First-principles data

With r²SCAN+D3(BJ), we obtain for AlIn3N4 [Pm-3m] (remark: doubtful: the cell and its end members may not have kept one structure) an energy relative to the composition-weighted average of AlN and InN in their Fm-3m forms of 213.6 meV/atom.